| compound | symmetry | functional | total magnetic moment per atom [Bohr magnetons per atom] |
|---|---|---|---|
| NpPd2Si2 | I4/mmm | PBEsol+SOC | 0.00 |
| BaCaMn8As4 | P2/m | HSE12 | 2.43 |